Computed values

Within HSE06 on r2SCAN geometries, a Zn atom (with a share of the trapped electrons; neighbours O at 1.98, 2.01 and 2.08 Å; nearest metal Ga at 2.50 Å; 1.42 Å from the defect) at an O vacancy holding one H (charge -1; as H on metal; the missing O was bonded to 2 Ga and 1 Zn; nearest metals Zn at 1.4 Å, Ga at 1.4 Å, Ga at 2.0 Å, Zn at 3.4 Å and Zn at 3.7 Å) in melt-quenched amorphous InGaZnO4 (quench rate 3 K/ps) (remark: such values missed their lab check; a learned potential made the glass; it may ionize in a larger cell; metals trap two of the electrons, and in HSE06 such forms are almost never as stable as charge +1) is found to have a ⁶⁷Zn quadrupolar coupling constant C_Q of -14.5 MHz and an asymmetry parameter η of the electric field gradient tensor of 0.22.